At the r2SCAN meta-GGA level, a neutral Hf-on-Cu antisite in ordered Hf0.5Ti0.5NiCuGa in #115 (calculated in a cell of 32 atoms) shows a largest displacement of a host atom of 0.141 Å.
According to HSE12s, a sheet of Hf2ZrTiSe8 in C2/m (1 layer) has an ionisation energy of 6.01 eV.